According to LDA, tetragonal ZrO₂:Al,W (P42/nmc, 6.25% Al and 3.12% W relative to all cations) (zero external stress, random alloy modelled by one Zr₂₉Al₂WO₆₄ SQS) (remark: not checked against measurements; the tetragonal cell is distorted, and is tetragonal only on average) has a smallest pseudocubic lattice constant of 5.015 Å, an intermediate edge length of the pseudocubic cell of 5.023 Å and a longest pseudocubic lattice constant of 5.153 Å.

At the PBE0-D3(BJ)/SMD//B3LYP-D4 with no outer waters level, the aqueous equilibrium [In(H2O)6]³⁺ + C3H4N2 ⇌ [In(C3H4N2)(H2O)5]³⁺ + H2O (ligand, in any protonation state: imidazole) (remark: the same calculation in ωB97M-V/SMD missed its lab check; the method's mean absolute error on like measurements is 8.8 log units) shows a log10 of the complex formation constant at 25 °C of 7.2.

According to r2SCAN on HSE06 geometries, an oxygen–zirconium divacancy (V_O–V_Zr) in m-ZrO₂ (charge -3, spin 1/2, on the O site with 3 Zr at a mean 2.09 Å, about C1 symmetry, nucleus: Zr with 7 O at 2.06 to 2.28 Å, 3.39 Å from the atom with the most spin) (remark: hardly checked against measurements for such a metal; the orbital term is left out, and may be large; the isotropic part lacks core polarization; in a test radical the isotropic part was over 25% off the all-electron value) has a ⁹¹Zr anisotropic hyperfine coupling constant b (A∥ = a + 2b) of 0.57 MHz.

At the ωB97M-V/SMD//B3LYP-D4 level, the second transition state in the aqueous cleavage of the Hf-N bond of Hf(OH)3-NH2 (a cluster model of the oxidised surface of a nitride of Hf) by HF2⁻ (3 further explicit waters, etchant at 1 mol/L, a path on which the metal first binds the new group; at this point: Hf-F forms) shows a Wiberg index of the scissile Hf–N bond to the leaving group of 0.36, a charge of the central Hf in Knizia's intrinsic atomic orbital scheme of 1.79 e, a partial charge on the leaving nitrogen from intrinsic atomic orbital analysis of -0.81 e and a WBI of the forming Hf–F bond of 0.06.

According to rev-vdW-DF2, an adlayer of hfac on Cu(111) (1.41 nm² cell, hfac: hexafluoroacetylacetonate) (remark: lies above a mixture of thinner and denser layers in rev-vdW-DF2) has a work function of the adsorbate-covered surface at 1.4 per nm² of 5.00 eV and an average net Bader charge on each adsorbate at 1.4 nm^-2 of -0.82 e.

According to scalar-relativistic r2SCAN, an isolated pair of neutral As and Tl atoms (lowest electronic state found, positive if the Tl end is positive) has a dipole moment with the atoms 1.4 Å apart of 1.36 D, a dipole moment with the atoms 1.5 Å apart of 1.63 D, a dipole moment with the atoms 1.6 Å apart of 1.89 D, a dipole moment with the atoms 1.8 Å apart of 2.36 D, a dipole moment with the atoms 2 Å apart of 2.80 D and a dipole moment with the atoms 2.2 Å apart of 1.78 D.

According to LAK ΔSCF on r2SCAN geometries, a metal with a share of the trapped electrons at an O vacancy (charge 0) in amorphous multicomponent oxide with In, Ga and Zn cations in a mole ratio of 2:1:1 (remark: not checked against measurements; a learned potential made the glass; some sites may ionize in a larger cell; some sites include a lasting rearrangement of the glass) has a mean In 3d core-level binding-energy shift over 29 In sites (relative to the In mean in the defect-free film) of -0.28 eV, a lower end of the range of In 3d binding-energy shifts ΔE_b at 29 In sites (zero at the In mean of the film without defects) of -0.93 eV, an In 3d core-level shift (CLS) from the mean In 3d BE of the defect-free film, maximum across the 29 sites that are In of 0.16 eV, an In 3d XPS BE shift variability between sites where the probed atom is In (1 SD, n = 29) of 0.27 eV, an In 3d ⟨ΔE_b⟩ over the 5 sites with bonds to 3 O (zero at the mean In binding energy of the film without defects) of -0.28 eV and an In 3d ⟨ΔE_b⟩ over the 16 sites with bonds to 4 O (zero at the mean In binding energy of the film without defects) of -0.21 eV.

At the r2SCAN+rVV10 level, the reaction Mo(cht)(CO)3 → Mo(cht)(CO)3* (between the inhibitors; Mo(cht)(CO)3 = tricarbonyl(cycloheptatriene)molybdenum) at a full inhibitor layer of 3-hexyne (bound by hexyne → C6H9* + ½ H2; 3.4 per nm²), less one molecule per cell, on clean W(110) (lateral cell area: 1.48 nm²) (remark: not checked against measurements; the top may be a constrained point on the way into the layer) shows a transition-state energy referenced to the reactants at infinite separation of -0.36 eV and an E_TS − E_IS, with the adsorbed state as initial state (IS) of 0.41 eV.